PET-OMat-S+D3(BJ) (machine-learned potential) run on rubidium hexafluoromanganate(IV) (No. 225), (111)-plane biaxial strain: -0.8% finished: energy relative to the unstrained cell = 0.239 meV/atom, mean in-plane stress, positive in tension = -0.266 GPa
PET-MAD-S 1.6+D3(BJ) (machine-learned potential) run on CdZnSeTe (No. 6), (001)-plane biaxial strain: +1% finished: energy relative to the unstrained cell = 1.302 meV/atom, mean in-plane stress, positive in tension = 0.736 GPa
GFN1-xTB (tight binding) run on Co3NiSi8 (No. 65), (001)-plane biaxial strain: +0.5% finished: energy relative to the unstrained cell = 0.311 meV/atom, mean in-plane stress, positive in tension = 0.789 GPa
PBEsol run on As3Sb (No. 6), [001] axis strained uniaxially by +0.8% finished: energy relative to the unstrained cell = 0.494 meV/atom, uniaxial stress, positive in tension = 0.909 GPa
MEAM (force field) run on L12 Pd3Fe, (001)-plane biaxial strain: -2.4% finished: energy relative to the unstrained cell = 8.717 meV/atom, mean in-plane stress, positive in tension = -4.315 GPa
PBEsol run on CdZn4S5 (No. 160), (0001)-plane biaxial strain: +2.4% finished: energy relative to the unstrained cell = 9.089 meV/atom, mean in-plane stress, positive in tension = 3.095 GPa
PET-OMat-S (machine-learned potential) run on titanium dioxide(B), [010] axis strained uniaxially by -1% finished: energy relative to the unstrained cell = 0.881 meV/atom, uniaxial stress, positive in tension = -2.292 GPa
MACE-MPA-0 (machine-learned potential) run on V2CO (R-3m), +2% biaxial strain in the (0001) plane finished: energy relative to the unstrained cell = 7.683 meV/atom, mean in-plane stress, positive in tension = 5.609 GPa
r2SCAN+D3(BJ) run on rhombohedral indium oxide, strained +1.5% in shear between [1-100] and [0001] finished: energy relative to the unstrained cell = 0.596 meV/atom, shear stress = 1.006 GPa
PBE+D3(BJ) run on In6TeSSe4 (No. 8), (001)-plane biaxial strain: -3.6% finished: energy relative to the unstrained cell = 13.45 meV/atom, mean in-plane stress, positive in tension = -2.171 GPa
Tersoff (force field) run on Si11C (Pm), -1% biaxial strain in the (001) plane finished: energy relative to the unstrained cell = 2.726 meV/atom, mean in-plane stress, positive in tension = -2.416 GPa
PET-MAD-S 1.6 (machine-learned potential) run on Ta3Ge4Si2 (No. 21), [001] axis strained uniaxially by +2% finished: energy relative to the unstrained cell = 5.991 meV/atom, uniaxial stress, positive in tension = 6.143 GPa
rigid-ion Morse (force field) run on gadolinium scandate (No. 62), [010] axis strained uniaxially by +0.8% finished: energy relative to the unstrained cell = 0.496 meV/atom, uniaxial stress, positive in tension = 1.538 GPa
PET-OMat-S (machine-learned potential) run on MnFe3 (No. 12), [001] axis strained uniaxially by +3% (remark: doubtful) finished: energy relative to the unstrained cell = 2.904 meV/atom, uniaxial stress, positive in tension = 2.445 GPa
r2SCAN+D3(BJ)-ATM run on 1T-hafnium disulfide, [1-100] axis strained uniaxially by -1% finished: energy relative to the unstrained cell = 1.025 meV/atom, uniaxial stress, positive in tension = -1.457 GPa
PBEsol run on WMoGeSi3 (No. 38), (100)-plane biaxial strain: +1% finished: energy relative to the unstrained cell = 4.447 meV/atom, mean in-plane stress, positive in tension = 5.148 GPa
vdW-DF-cx run on PbFI, sheet, -0.75% biaxial strain in its plane finished: energy relative to the unstrained cell = 0.603 meV/atom, mean in-plane stress, positive in tension = -0.444 N/m
r2SCAN+D3(BJ) run on titanium(III) oxychloride (No. 59), (001)-plane biaxial strain: -3% (remark: doubtful) finished: energy relative to the unstrained cell = 16.62 meV/atom
MACE-MPA-0 (machine-learned potential) run on L11 NiCu (R-3m), -3.6% biaxial strain in the (0001) plane finished: energy relative to the unstrained cell = 39.74 meV/atom, mean in-plane stress, positive in tension = -17.23 GPa
PET-OMAD-S (machine-learned potential) run on SnPb2S3 (No. 139), under uniaxial strain of +1.5% in the [001] direction, other dimensions fixed finished: energy relative to the unstrained cell = 2.254 meV/atom, uniaxial stress, positive in tension = 1.870 GPa
MACE-MPA-0 (machine-learned potential) run on TiWCo4 (No. 216), under uniaxial strain of -3% in the [110] direction, other dimensions fixed finished: energy relative to the unstrained cell = 11.91 meV/atom, uniaxial stress, positive in tension = -10.82 GPa
GFN1-xTB (tight binding) run on InAl3As4 (No. 215), [001] axis strained uniaxially by +1.5% finished: energy relative to the unstrained cell = 0.563 meV/atom, uniaxial stress, positive in tension = 0.546 GPa
PET-OMat-S (machine-learned potential) run on NbMo2CN2 (No. 187), (11-20)-plane biaxial strain: -1% finished: energy relative to the unstrained cell = 4.843 meV/atom, mean in-plane stress, positive in tension = -7.522 GPa
PET-MAD-S 1.6 (machine-learned potential) run on HfZr2TiO8 (No. 6), [001] axis strained uniaxially by +1% finished: energy relative to the unstrained cell = -0.159 meV/atom, uniaxial stress, positive in tension = 0.142 GPa
MACE-MPA-0+D3(BJ) (machine-learned potential) run on BaSrHf2O6 (Fm-3m), -1.2% biaxial strain in the (001) plane finished: energy relative to the unstrained cell = 4.999 meV/atom, mean in-plane stress, positive in tension = -4.796 GPa
PBE run on SnGeSTe (No. 8), [010] axis strained uniaxially by -1% finished: energy relative to the unstrained cell = 0.466 meV/atom, uniaxial stress, positive in tension = -0.516 GPa
PBEsol run on Ge3Hf3N8 (No. 174), (0001)-plane biaxial strain: -1% finished: energy relative to the unstrained cell = 2.380 meV/atom, mean in-plane stress, positive in tension = -2.403 GPa
PBEsol run on ZrGe2SiO8 (No. 5), (001)-plane biaxial strain: -1.5% finished: energy relative to the unstrained cell = 1.022 meV/atom, mean in-plane stress, positive in tension = -0.261 GPa
PET-MAD-S 1.6 (machine-learned potential) run on alpha-bismuth triborate (No. 5), (100)-plane biaxial strain: +2.25% (remark: doubtful: it relaxed to a cell whose proportions differ from the given one's by over 8%) finished: energy relative to the unstrained cell = 2.484 meV/atom, mean in-plane stress, positive in tension = 1.543 GPa
PET-OMat-S+D3(BJ) (machine-learned potential) run on BiSbSeTe2 (No. 8), (001)-plane biaxial strain: +3% finished: energy relative to the unstrained cell = 8.042 meV/atom, mean in-plane stress, positive in tension = 1.264 GPa
PET-OMat-S (machine-learned potential) run on Ni6GeSi5 (No. 25), (001) biaxial strain, ε∥ = -3.6%, ε⊥ = 0 finished: energy relative to the unstrained cell = 38.69 meV/atom, mean in-plane stress, positive in tension = -16.11 GPa
PET-OMAD-S+D3(BJ) (machine-learned potential) run on SrMg2Bi2 (No. 164), under uniaxial strain of +2.4% in the [11-20] direction, other dimensions fixed finished: energy relative to the unstrained cell = 3.502 meV/atom, uniaxial stress, positive in tension = 1.575 GPa